Calculated properties

r2SCAN+rVV10 predicts that C17H15BrO3 [P-1] has an electrons per atom (filled shells, Br 4p) of 5.0 and a band centre from the valence band top (filled shells, Br 4p) of -3.00 eV.